Computed values

We ran DD-PBE0 on vacant O site in amorphous In2O3 (180-atom supercell, sample 2, E_F at the CBM, referenced to ½O2) (remark: a learned potential made the glass; not checked against measurements) and found that its min. E_f over sites (charge state +2) is 1.24 eV.
When interstitial hydrogen in amorphous indium–gallium–tin–zinc oxide, In:Ga:Sn:Zn = 2:1:1:2 (145-atom supercell, sample 4, E_F at the CBM, referenced to ½H2) is calculated with HSE06 (remark: a learned potential made the glass; not checked against measurements), the min. E_f over sites (charge state +1) is -1.32 eV, the formation energy at the most stable site in charge state -1 (hydride only at charge -1) is 0.96 eV and the formation energy of a hydroxyl with two nearby trapped electrons at the most stable site in charge state -1 is 0.32 eV.